Simulation summary

We ran PBEsol on SrRhNi (space group Imma) and found that its V/N is 17 Å³ per atom.

When RuGa2Al6 (space group P-62m) is calculated with HISS, the V/N is 16 Å³ per atom.

We ran BLYP on SrYNO (space group P4/mmm) and found that its V/N is 17 Å³ per atom.

When TiSSe (space group P6_3mc) is calculated with r2SCAN+D3(BJ), the V/N is 21 Å³ per atom.